Computed values

| Formula | Space group | Case | Functional | Remark | Result |
|---|---|---|---|---|---|
| γ-TeO2 | P2_12_12_1 | Li in an interstitial position | r²SCAN with HSE06 band edges | further charges may be stable | emission width at 300 K (hole capture at charge 0) 0.77 eV |
| monoclinic ZrO2 | P21/c | Ga on Zr's site next to Ge on Zr's site | HSE | the host may rearrange around Ga_Zr–Ge_Zr(+2); another spin is within 0.1 eV | net spin moment (charge +2) 3 μB |
| cubic BaZrO3 | Pm-3m | hole trapped by its own lattice distortion | r²SCAN | - | trapping energy 0.35 eV; level above valence band 1.35 eV; distortion energy 1.00 eV; hopping barrier 0.08 eV |
| SrSeO3 | P2_1/m | N replacing O, 2e Wyckoff site, (x, y, z) = (0.83, 0.25, 0.89) | r²SCAN with HSE06 band edges | - | zero phonon line (electron capture at charge 0) 3.10 eV; relaxation energy (electron capture at charge 0) 0.92 eV; mean phonon energy (electron capture at charge 0) 52 meV; lower bound on the Huang Rhys factor (electron capture at charge 0) 17.8; classical barrier to nonradiative capture (electron capture at charge 0) 1.30 eV; emission peak if radiative (electron capture at charge 0) 2.18 eV |
| beta-Ga2O3 | C2/m | vacancy of Ga next to interstitial H | r²SCAN | the host may rearrange around v_Ga–H_i(+1); v_Ga–H_i can rearrange into a lower defect | transition level above valence band (+1/-1) 0.54 eV |
| Au2O3 | Fdd2 | Au vacancy, in equilibrium with the phases into which the crystal would decompose | r²SCAN with HSE06 band edges | further charges may be stable | formation energy with Fermi level in mid gap 3.36 eV |
| CaWO4 | I41/amd | (101) surface, ending in Ca over 2 O | r²SCAN | - | filled surface states above valence top 0.17 eV; tensile surface stress averaged over directions 0.0 N/m |
| La3Au3Sb4 | I-43d | neutral La vacancy, at the La-rich extreme | r²SCAN+rVV10 | - | formation energy 5.70 eV |
| beta-Si3N4 | - | pair made of C replacing Si and B replacing Si | PBE0 | some electrons of B_Si–C_Si(-4) may be the host's own; B_Si–C_Si(-4) may not be converged | transition level above valence band (-3/-4) 5.72 eV |
| BaZn2O3 | Immm | Zn vacancy, Δμ at the growth limit of lowest defect ΔHf | r²SCAN with HSE06 band edges | - | formation energy with Fermi level at valence band top (charge +2) 2.45 eV; formation energy with Fermi level at valence band top (charge +1) 2.68 eV; formation energy with Fermi level at valence band top (charge 0) 3.00 eV; formation energy with Fermi level at valence band top (charge -2) 4.05 eV |
| C6H8CdI2N4 | C2/c | (001) surface, ending in H over CH | r²SCAN+rVV10 | - | outer atoms move out from slab middle (H) -0.11 Å |
| ordered In0.5Al0.5P | I-42d | interstitial Al, Δμ at the growth limit of lowest defect ΔHf | r²SCAN with HSE06 band edges | further charges may be stable | formation energy with Fermi level at valence band top (charge +3) 0.07 eV; formation energy with Fermi level at valence band top (charge +2) 1.12 eV; formation energy with Fermi level at valence band top (charge +1) 2.63 eV; formation energy with Fermi level at valence band top (charge 0) 4.94 eV |
| corundum Al2O3 | - | diffusion of the F_O-V_O complex, +3 charge state | HSE | The guest and the vacancy have formal charges of one sign, so they may repel, and be kept together only by the definition | migration barrier (in all three dimensions) 1.50 eV; top of the highest hop in which the guest moves 1.50 eV |
| V2Pd3(103) slab | I4/mmm | Pd termination above V, Pd and V | r²SCAN | - | tensile surface stress averaged over directions 0.9 N/m |
| Sr2RhF8(20-1) slab | C2/m | F termination above F and Sr | r²SCAN | - | outer atoms move out from slab middle (F) 0.10 Å |
| CaTa2O6(001) slab | C2/m | a half-occupied layer of Ca termination above O | r²SCAN | - | outer atoms move out from slab middle (Ca) -0.41 Å |
| Na3CoO3(100) slab | P-1 | Na termination above Co | r²SCAN+U | - | outer atoms move out from slab middle (Na) -0.06 Å |
| InGaO3 | R-3 | F replacing O | HSE | - | transition level above valence band (+1/0) 3.40 eV; transition level below conduction band (+1/0) 0.02 eV |
| chalcopyrite Ga0.5Al0.5As | I-42d | Ga vacancy, Δμ at the growth limit of lowest defect ΔHf | r²SCAN with HSE06 band edges | - | formation energy with Fermi level in mid gap 2.41 eV |
| diamond-cubic Ge | Fd-3m | interstitial Ge | r²SCAN with HSE06 band edges | - | zero phonon line (hole capture at charge +1) 0.53 eV; relaxation energy (hole capture at charge +1) 0.09 eV; emission peak if radiative (hole capture at charge +1) 0.44 eV; emission width at 300 K (hole capture at charge +1) 0.16 eV |
| beta-Ga2Se3 | Cc | Ga vacancy, site 4a at 0 0.09 0, in the growth that favours it most | r²SCAN with HSE06 band edges | - | formation energy with Fermi level at valence band top (charge +1) 1.33 eV; formation energy with Fermi level at valence band top (charge 0) 1.77 eV; formation energy with Fermi level at valence band top (charge -1) 1.97 eV; formation energy with Fermi level at valence band top (charge -2) 3.49 eV; formation energy with Fermi level at valence band top (charge -3) 5.21 eV |
| double perovskite Ca2FeSbO6(010) slab | - | 2 O termination above Ca | r²SCAN+U | - | filled surface states above valence top 0.63 eV; tensile surface stress averaged over directions 0.6 N/m |
| TiO2 | P42/mnm | Ta migration by the interstitial mechanism, rutile, charge +5 | HSE | r2SCAN's barrier changed by -0.34 eV from the smaller supercell to the larger, so it may not be converged in the cell's size; In r2SCAN another form that isn't compact lies up to 0.2 eV below the one that the barrier counts from | migration barrier (within the (0 0 1) plane) 1.30 eV |
| zinc-blende CdTe | - | Hf hopping between interstitial positions, +4 charge state | HSE | this method missed its lab check | migration barrier (in all three dimensions) 1.87 eV |